Simulation summary

r2SCAN ΔSCF run on rutile GeO2 (P42/mnm), Hf on Ge's site, charge 0, atom: Ge with 6 O at 1.86 to 1.92 Å, 2.9 Å from the defect (remark: such values missed their lab check) finished: change in germanium 2p binding energy from its perfect-crystal value = -0.07 eV, initial-state term of ΔEB(Ge 2p) (defective minus perfect crystal) = -0.07 eV, final-state contribution to the Ge 2p core-level shift relative to the perfect crystal = 0.00 eV
HSE06-D3(BJ)//r2SCAN+rVV10 with a CCSD(T) cluster correction run on Si(111) capped by a monolayer of H, one on each topmost Si, etch step (*Si)GeCl3 + Cl(g) → *Si• + GeCl4(g) (Cl• breaking the last Ge-Si back bond, from the Ge side), 1.15 nm² cell (remark: not checked against measurements; its electronic state is in doubt; without the halogen atom's spin-orbit coupling) finished: energy of the adsorbed product state with respect to the separated reactants = -1.06 eV